First-principles data

At the PBEsol level, CdSrCrSnO6 in F-43m, #216 shows a spin polarisation near the Fermi level of 95.65 % and a largest spin moment on one atom of 1.828 μB. According to MS1, TiNbCo5Ni in Pmm2, #25 (remark: doubtful) has a spin polarisation near the Fermi level of -82.78 % and a largest spin moment on one atom of 1.233 μB. According to GAM, Ti3VS3Se5 in P3m1, #156 has a spin polarisation near the Fermi level of 8.94 % and a largest spin moment on one atom of 1.374 μB. At the PBEsol level, V3FeCo4 in I4/mmm (at 2.5 GPa) (remark: doubtful) shows a spin polarisation near the Fermi level of -3.78 %. According to HSE06, CrMg6 in Fm-3m, #225 (remark: not the ground state; doubtful) has a spin polarisation near the Fermi level of -27.08 %. According to WC, VHfS4 in I-4, #82 (in the ferromagnetic phase) has a spin polarisation near the Fermi level of 76.93 % and a largest spin moment on one atom of 0.827 μB. At the PBEsol level, Pd3Co2In2 in C2/m shows a spin polarisation near the Fermi level of -51.35 % and a largest spin moment on one atom of 1.540 μB. According to LDA (VWN), Ta3MnFe2 in P4/mmm, #123 has a spin polarisation near the Fermi level of 60.08 %. At the MGGAC level, MnWP2 in P6_3/mmc, #194 (remark: doubtful) shows a spin polarisation near the Fermi level of -37.42 %. At the r2SCAN level, Ba2DyBiO6 in Fm-3m, #225 shows a spin polarisation near the Fermi level of -95.98 % and a largest spin moment on one atom of 4.951 μB. According to PBEsol, V2MoO6 in P-31m (on the lattice of Ta2MoO6) has a spin polarisation near the Fermi level of 94.61 % and a largest spin moment on one atom of 1.458 μB. At the PBEsol level, Tm2PdPtP2 in P-4m2, #115 shows a spin polarisation near the Fermi level of -89.68 % and a largest spin moment on one atom of 1.555 μB. According to PBEsol, NbCo3 in I4/mmm, #139 (remark: doubtful) has a spin polarisation near the Fermi level of -27.26 %. According to r2SCAN, Mn2Fe3Ni2 in I4mm, #107 (-2% (110) biaxial strain) (remark: doubtful) has a spin polarisation near the Fermi level of -9.81 % and a largest spin moment on one atom of 2.976 μB. According to PBEsol, NbMoTi2O8 in C222 (-4.5% biaxial strain in the (001) plane, other dimensions held) has a spin polarisation near the Fermi level of 1.71 % and a largest spin moment on one atom of 1.054 μB. According to EV93, NiO in Fm-3m, #225 has a spin polarisation near the Fermi level of 17.73 %. At the r2SCAN level, RuAg6Pd2 in Immm (on the lattice of RuPd2Pt6) shows a spin polarisation near the Fermi level of -49.88 %. According to PBEsol, NdRu2AsP in I4mm has a spin polarisation near the Fermi level of 78.65 % and a largest spin moment on one atom of 3.263 μB. According to HSE06, Gd2Pd6In in P-3m1 has a spin polarisation near the Fermi level of 4.58 %, a shear modulus (Hill average) of 25.31 GPa, a Young's modulus (Hill average) of 70.48 GPa, an elastic constant C11 of 176.2 GPa, an elastic constant C12 of 76.75 GPa and an elastic constant C13 of 88.71 GPa. According to r2SCAN, CoPtMn2 in I-4m2 has a spin polarisation near the Fermi level of -43.81 % and a largest spin moment on one atom of 3.945 μB. According to HSE06, TiFe6Ge4Si2 in P6/mmm, #191 (+1.5% [1-100] uniaxial strain) has a spin polarisation near the Fermi level of 5.31 %. At the PBEsol level, Cr5Fe in Cmmm shows a spin polarisation near the Fermi level of 40.77 %, a shear modulus (Hill average) of 123.0 GPa, a Young's modulus (Hill average) of 319.8 GPa, a Poisson's ratio (Hill average) of 0.300, a longitudinal speed of sound in a polycrystal of 7.378 km/s and a transverse speed of sound in a polycrystal of 3.944 km/s. According to PBEsol, UIr6Ge6 in P6/mmm, #191 (remark: not the ground state) has a spin polarisation near the Fermi level of 46.70 %. According to HSE06, Al4MnPd5 in P4/mmm (remark: not the ground state) has a spin polarisation near the Fermi level of -5.80 % and a largest spin moment on one atom of 4.513 μB.